Simulation summary

Within RPBE, MeOH adsorbed on bare C54-TiSi2(001) (undissociated, 0.64 molecules/nm²) (remark: the thin slab distorts; the surface is metastable, as it has a lower form) is found to have a shortest O(adsorbate)-Ti(surface) bond length of 2.25 Å.

HCOOH on TiN(111) with the next N layer replaced by a full layer of O (undissociated, 1.08 molecules/nm²) was studied in rev-vdW-DF2 (remark: an idealized termination; at best metastable, as a reacted form is lower in r2SCAN+rVV10; a bond of the surface opens), where its shortest O(adsorbate)-Ti(surface) bond length equals 2.02 Å.

OH adsorbed on fluorinated rutile TiO2(110), with 5.2 terminal F and 5.2 bridging F per nm² (coverage 0.87 per nm², intact) was studied in r²SCAN+rVV10 (remark: a self-trapped state could be lower; the gap nearly closes, so it's sensitive to the cell and method; the surface is metastable, as it has a lower form; a bond of the surface opens), where its shortest O(adsorbate)-Ti(surface) bond length equals 2.00 Å and its largest change in O-H bond length on adsorption equals -0.003 Å.